DFT results

diamond(111) bearing one H atom on each of its top C atoms, etch step (*C)3CH + CH3(g) → (*C)3C• + CH4(g) (CH3• taking H), 0.88 nm² slab model by r2SCAN+rVV10 -> C-H distance at the transition state (a bond that the reaction forms) 1.44 Å, carbon–hydrogen separation in the transition state for the bond that breaks 1.31 Å, lower limit on the imaginary-mode frequency ν$_{i}$ at the saddle point 1470 cm^-1
a-InGaZnO$_{4}$ (low density, 4.75 g/cc), O atom (neighbours Ga at 1.83 Å (which has 4 O), Ga at 1.93 Å (5 O), Ga at 1.99 Å (5 O); 2.71 Å from the defect) at an O vacancy (charge +2; the missing O was bonded to 1 In and 2 Ga; nearest metals In at 2.0 Å, Ga at 2.7 Å, Ga at 3.0 Å, Ga at 3.2 Å and Ga at 3.7 Å), broadened by 1 eV, energy scale aligned to the experimental peak of ZnO by r2SCAN with a full core hole (remark: not checked against measurements; a learned potential made the glass; includes a lasting rearrangement of the glass) -> O K-edge XAS peak cross-section (1st of 4 peaks) 1.27 Mb, O K-edge XAS peak cross-section (peak 2 of 4) 0.74 Mb, O K-edge XANES peak cross-section (peak 3 of 4) 0.73 Mb, photoabsorption cross-section σ at O K-edge peak 4 of 4 0.42 Mb